First-principles data

| compound | system | functional | remark | mean initial-state 1s binding energy of the 22 Ga atoms bound to 4 O minus that of all Ga atoms [eV] |
|---|---|---|---|---|
| low-density a-InGaZnO4 model with ρ = 5.53 g·cm⁻³ | 24 Ga atoms, quenched sample no. 4, free of defects | r²SCAN | not checked against measurements; a learned potential made the glass | 0.02 |